Calculated properties

According to DFT-r2SCAN, a Ga atom (neighbours O at 1.79, 1.80 and 1.85 Å; H at 1.68 Å; nearest metal Zn at 2.96 Å; 1.64 Å from the defect) at an O vacancy holding one H (charge +1; as H on metal; the missing O was bonded to 2 In, 1 Ga and 1 Zn; nearest metals Ga at 1.6 Å, Zn at 2.0 Å, In at 2.2 Å, In at 2.6 Å and Zn at 3.3 Å) in a-InGaZnO4 model prepared by cooling at 3 K/ps (remark: such values missed their lab check; a learned potential made the glass) has a ⁷¹Ga QCC (C_Q) of 21.8 MHz and a η (EFG) of 0.82. According to DFT-r2SCAN, an O vacancy with added N near the interface of amorphous Al2O3 on amorphous InGaZnO4 (1.5 Å into the amorphous InGaZnO4 from interface 1) (remark: one site in one model; the glass itself may hold the carrier; includes a wider rearrangement of the stack; the same calculation in HSE06 missed its lab check) has an Et − Ev (+1/-1), a-InGaZnO4 of 1.04 eV. According to HSE06 on r2SCAN+rVV10 geometries, a freestanding HfO2 membrane with (110) faces and 7 cation layers, derived from the cubic Fm-3m polymorph (bare slab, symmetry preserved) (remark: not checked against measurements) has a ΔE_bulk of the parent phase relative to the m-phase (P21/c) of 237.2 meV per cation. According to DFT-r2SCAN, InGaZnO4 (R3m) with Sb on 6.25% of the Zn sites (7.7×10²⁰ cm⁻³) (crystal with Ga and Zn in separate layers, periodic array of neutral dopants, at the undoped r2SCAN lattice, site symmetry m) (remark: not checked against measurements) has an avg. NN bond length at the Sb atom of 2.127 Å, a min. NN distance of Sb of 2.059 Å, a longest Sb nearest-neighbor bond length of 2.166 Å, a deviation of the antimony position from the ideal site of 0.28 Å, an average nearest-neighbor distance of the replaced atom in the undoped crystal of 1.987 Å and an average linear lattice expansion if the cell were free to relax of 0.353 %.